Computed values

Task: estimate the HSE06 result for As4BeSn2Zn [I-42m].
Answer: CBM effective mass 0.13 mₑ

Task: estimate the r²SCAN result for B3N2P [I-4m2] (at 3 GPa).
Answer: min. optical phonon freq. at Γ (imag. as negative) 368.5 cm⁻¹

Q: What does HSE06 give for BaO18Pb2V6 [C2]?
A: The theoretical bandgap energy is 4.07 eV.

Task: estimate the PBEsol0+SOC result for AsHSr [P21/m] (remark: without LO-TO splitting).
Answer: maximum zone-center phonon frequency (no LO-TO splitting) 1998 cm⁻¹